First-principles data

1. α-cristobalite SiO₂(101) surface with 4.9 single silanol groups per nm², band of the symmetric C-H stretch of CH3 bonded to N (5 modes per cell) at the reacting site after the step Zr-O-H* + Hf(NMe2)4 → Zr-O-Hf(NMe2)3* + HNMe2 (earlier: ZrCl4 binds at O-H and loses Cl as HCl, then H2O replaces the grafted group's Cl with OH, releasing HCl (three times)), 1.6 nm² cell: r2SCAN+rVV10 (remark: the product may have lower forms) mean bond length ⟨r⟩ of the stretching bonds 1.101 Å, Cartesian IFC between the bonded atoms in the bond direction 27.3 eV/Å²
2. β-Si3N4(10-10) with 4.5 NH2 and 4.5 NH per nm², band of the Si-N stretch of NH2 bonded to Si (2 modes per cell) at the reacting site before the step N-H* + SiMe3(NMe2) → N-SiMe3* + HNMe2, 1.3 nm² cell: PBEsol mean bond length ⟨r⟩ of the stretching bonds 1.738 Å